Computed values

RuPN in Pmn2$_1$ by r2SCAN -> mean atomic volume 11.5 Å3/atom